GGA-PBEsol run on ordered CdSe0.5Te0.5 (No. 160), (11-20) slab, 6.7 Å thin film finished: electron affinity = 4.01 eV
GGA-PBE run on AlB2GaN4 (No. 8), (0 1 0) slab, 4.2 Å thin film finished: electron affinity = 3.93 eV
r2SCAN+D3(BJ) run on ordered Sn0.5Si0.5O2 (No. 20), (1 1 0) slab, 5.1 Å thin film finished: electron affinity = 5.25 eV
HSE06@PBE run on BrCs3I2 (No. 123), (1 1 0) slab, 12.5 Å thin film finished: electron affinity = 1.15 eV